Calculated properties

4H-SiC, carbon–vacancy complex (C_Si–V_Si), charge-state-specific ground-state geometry by DFT (r2SCAN) (remark: the spin is unsure; not checked against measurements) -> relaxation volume in charge state 0 -6.7 Å^3, rate of change of formation energy with (001) in-plane biaxial tensile strain at charge 0 178 meV/%, strain sensitivity of the defect formation energy under [100] uniaxial tensile stress, signed minimum over orientations (q = 0) 52 meV/%, dE_f/dε for uniaxial stress ∥ [100] (ε > 0 in tension, q = 0, max. over orientations) 81 meV/%
baddeleyite-type HfO2, strontium–vacancy complex (Sr_Hf–V_O), charge-state-specific ground-state geometry by DD-r2SCAN (remark: not checked against measurements) -> relaxation volume in charge state 0 8.2 Å^3, rate of change of formation energy with (001) in-plane biaxial tensile strain at charge 0 -162 meV/%, ∂E_form/∂ε for [100] uniaxial loading with free lateral relaxation, tensile strain positive, charge 0 -39 meV/%